Simulation summary

| Crystal | Space group | System | Theory | Remark | Result |
|---|---|---|---|---|---|
| loss of O⁻ from TaO2 on gas-phase electron attachment to leave neutral TaO | - | - | ωB97M-V//ωB97X-D3(BJ) | not checked against measurements | thermochemical reaction threshold ΔE(0 K) 5.04 eV |
| a single Co adatom on Ta(110) under 1.5% of biaxial compression | - | - | r2SCAN+rVV10 | this method missed its lab check on metal adatoms; functionals disagree on its spin | E_ads (vs. isolated atom, negative = bound) -4.692 eV |
| pristine TiN(100) | - | N atom (bonded to 3 H, and to Ti of the surface) of intact adsorbed NH3, coverage 0.86 per nm² | r2SCAN ΔSCF on r2SCAN+rVV10 geometries | its lab check passed, but had no case like this | N 1s core-electron binding energy (CEBE) from E_F on a scale anchored to one measured line 400.80 eV; ΔBE(N 1s) vs. the substrate peak 3.59 eV; initial-state N 1s chemical shift referenced to the substrate signal 1.84 eV; relaxation contribution to the N 1s chemical shift with respect to the substrate peak 1.75 eV |
| Si4O5N2 in non-crystalline form | - | one H2 molecule, at one cell's bottleneck, in a ring of 7 Si, 3 N and 4 O atoms, centred 2.22 Å from the nearest atom of the undisturbed glass, closest contact H to O 2.25 Å | r2SCAN on r2SCAN+rVV10 geometries | not checked against measurements; a learned potential made the glass | permeation barrier (highest point on the lowest-barrier path through the glass, relative to the free gas) 0.34 eV; overall diffusion barrier along the optimal minimum-energy path (MEP) through the glass, referenced to the lowest-energy site 0.36 eV |
| rutile SnO2 | P42/mnm | N on O's site next to Zn on Sn's site, charge +3, atom: N with 2 O at 1.28 Å, part of the defect | DFT (r2SCAN) | - | ground-state Bader charge of N 0.60 e |
| GaN(0001) with adsorbed H | - | reaction InCH3(g) → InCH3* (adsorption of a growth species), H on three top atoms in four, 1.05 nm² cell | rev-vdW-DF2//r2SCAN+rVV10 | not checked against measurements | adsorption energy (negative values indicate binding) -1.97 eV |
| C | Fd-3m | intrinsic stacking fault on (111) | DFT (r2SCAN) | - | fault energy per unit area 296 mJ/m²; unrelaxed fault energy 349 mJ/m² |
| formation of MoBr3 and SiH3Br from MoBr4 and SiH3 via gas-phase abstraction | - | - | ωB97X-D3(BJ) | - | activation entropy at 298 K and 1 bar (from separated reactants, quartet path) -156.7 J/(mol K); zero-point contribution to the activation enthalpy (from separated reactants, quartet path) 12.6 kJ/mol |
| gaseous WH2F⁺ | - | triplet, cation of: fluorodihydridotungsten | ωB97X-D3(BJ) | - | centre-to-ligand W–H distance 1.689 angstrom; distance between W and F 1.772 angstrom; ∠F–W–H 120 deg; angle H-W-H 119 deg |
| electron-impact fragmentation of AsI3 gas into the cation AsI2⁺ and the atomic anion I⁻ | - | - | r2SCAN-D4//ωB97X-D3(BJ) | not checked against measurements | thermochemical reaction threshold ΔE(0 K) 6.87 eV |
| reaction Ru(acac)2* + O* → Ru(acac)* + CH3C(O)2CHC(CH3)O* on Ru(0001) | - | acac: acetylacetonate | rev-vdW-DF2 | this method puts whole depositions too far uphill | reaction energy with each species adsorbed separately 1.38 eV |
| amorphous In-Ga-Zn-O (In:Ga:Zn = 1:1:4) | - | O atom (neighbours Ga at 1.92 Å (which has 4 O), Ga at 1.98 Å (4 O), Zn at 2.06 Å (4 O), Zn at 2.09 Å (4 O); 1.46 Å from the defect) at an O vacancy (charge +2; the missing O was bonded to 1 In, 1 Ga and 2 Zn; nearest metals Zn at 1.7 Å, Zn at 2.1 Å, Ga at 2.3 Å, In at 2.7 Å and Zn at 3.1 Å), 1 eV broadening, energy scale calibrated to ZnO's measured peak | LAK with a full core hole on r2SCAN geometries | not checked against measurements; a learned potential made the glass | maximum cross section σ_max of the sole O K-edge absorption peak 1.48 Mb |
| the gas-phase dissociative electron attachment e⁻ + C2H5Br → CH3CHBr⁻ + H | - | parent molecule: bromoethane | PBE0-D3(BJ)//ωB97X-D3(BJ) | not checked against measurements | thermochemical reaction threshold ΔE(0 K) 3.45 eV |
| interstitial hydrogen in amorphous gallium zinc oxide (Ga:Zn = 1:5) | - | 150-atom sample no. 7 | DD-PBE0 + transition-state theory with r2SCAN prefactors | a learned potential made the glass; the activation energy is too high, to judge by measurements | log10 of the defect diffusion coefficient in cm²/s at 300 °C, with the Fermi level at the CBM and trapping at charge -1 -13.2; log10 of the defect diffusion coefficient in cm²/s at 400 °C, with the Fermi level at the CBM and trapping at charge -1 -11.4 |
| am-InGaZnO4 | - | H atom (neighbours Ga at 1.57 Å (which has 4 O); nearest O at 2.77 and 2.83 Å) at an O vacancy holding one H (charge +1; as H on metal; the missing O was bonded to 2 Ga and 1 Zn; nearest metals Ga at 1.9 Å, Zn at 2.4 Å, Ga at 2.9 Å, Ga at 3.0 Å and In at 3.5 Å) | HSE06 on r2SCAN geometries | such values missed their lab check, which had only other elements; a learned potential made the glass | quadrupolar coupling C_Q(²H) 0.072 MHz; η (EFG) 0.01 |
| β-phase Si3N4(0001) with surface group densities of 6.0 nm⁻² (NH2) and 6.0 nm⁻² (NH) | - | reaction N-TaCl4* + NH3 → N-TaCl3(NH2)* + HCl (co-reactant's ligand exchange; following N-H* + TaCl5 → N-TaCl4* + HCl; the grafted Ta is bonded to one N of the surface; one surface proton has also moved), 1.50 nm² cell | RPBE//r2SCAN+rVV10 | not checked against measurements | adsorption energy before reaction, E(adsorbed) − E(separated) -0.39 eV; ΔE_rxn from the separated reactants to the separated products, at the most favourable site found 0.84 eV |
| amorphous Al2O3 with 7.2 F/nm² | - | reaction Al(CH3)* + F* + Al(CH3)3(g) → Al(CH3)2* + AlF(CH3)2(g) at a top Al atom (originally bonded to 2 O and 2 F), 1.11 nm² cell | HSE06-D3(BJ)//r2SCAN+rVV10 | not checked against measurements; a state may be metastable; one patch of a glass that a learned potential made; the surface is metastable, as it has a lower form | energy change on ligand uptake 0.24 eV |
| monoclinic hafnium dioxide | - | (C_O + H_i) complex, charge -1, at a 4-fold site of O, C1 symmetry, local vibrational mode: the 2nd highest of 2, a bend or wag of H across its bond to C | RPBE at r2SCAN's lattice | - | harmonic frequency 1068 cm^-1 |
| methylated amorphous SiO2 with 2.8 Si-CH3/nm² and 1.4 OH/nm² (model of SiOCH) | - | reaction Ru(tmm)(CO)3 → Ru(tmm)(CO)2* + CO (Ru(tmm)(CO)3 = tricarbonyl(trimethylenemethane)ruthenium) at a full inhibitor layer of butyltrihydroxysilane (bound by Si(nBu)(OH)3 → SiC4H11O3* + H*; 2.8 per nm²), less one molecule per cell,, 1.45 nm² cell | optB88-vdW//r2SCAN+rVV10 | not checked against measurements; from a constrained structure, not a true saddle; one patch of a glass that a learned potential made; the slab may have a lower form | apparent barrier (transition state vs. separated reactants) 0.99 eV; activation barrier relative to the adsorbed state 1.99 eV; inhibitor-induced shift in transition-state energy (inhibited minus uninhibited surface, each at its best site) 0.05 eV |
| SiHF adsorbed on the Co/Si termination of CoSi(100) | - | - | optB88-vdW//rev-vdW-DF2 | the same calculation in rev-vdW-DF2 missed its lab check | reaction energy to form it from the gases HF, SiH4 and H2 -1.82 eV |
| the reaction Ir(EtCp)(chd)* + O* → Ir(EtCp)* + cyclo[CH(O)CHCH2CH2CHCH]* on Ir(111) | - | chd: 1,3-cyclohexadiene | rev-vdW-DF2 | this method missed its lab check; the path may rise further; only an estimate, as no saddle converged | activation barrier from reactants adsorbed at infinite separation 1.17 eV |
| Cu_i in amorphous Y2O3 | - | charge 0, mean over cells' lowest sites | r2SCAN+rVV10 on r2SCAN geometries | not checked against measurements; a learned potential made the glass; charge or spin leaves the guest in some cells; the glass settled further in some cells | solution energy with bulk copper as the reference state 1.48 eV; solution energy (atomic Cu reference) -2.65 eV |
| diamond cubic silicon | - | (Al_Si + Fe_i) complex, charge 0, spin 3/2, about Cs symmetry, nucleus: Si with 4 Si at 2.32 to 2.35 Å, 4.82 Å from the atom with the most spin | PBEsol on HSE06 geometries | - | integrated spin magnetization in the atom's Voronoi volume 0.037 electrons |
| an isolated pair of neutral S and I atoms | - | lowest electronic state found, spin-unrestricted | scalar-relativistic r2SCAN | - | N_α − N_β at R = 1.2 Å 1; N_α − N_β at R = 1.3 Å 1; N_α − N_β at R = 1.4 Å 1; N_α − N_β at R = 1.5 Å 1; N_α − N_β at R = 1.6 Å 1; N_α − N_β at R = 1.8 Å 1 |